CoNiCu3 (space group I4mm), (110) surface, 5.3 Å film; r²SCAN; mean distance to the nearest neighbour 2.455 Å; distance between the film's outermost nuclei 3.508 Å; shortest distance between two atoms 2.408 Å
BiSb$_{3}$Te$_{6}$ (space group P2$_{1}$/m, #11), (0 1 0) surface, 4.3 Å slab; GGA-PBEsol; mean distance to the nearest neighbour 2.806 Å; distance between the film's outermost nuclei 2.653 Å; shortest distance between two atoms 2.766 Å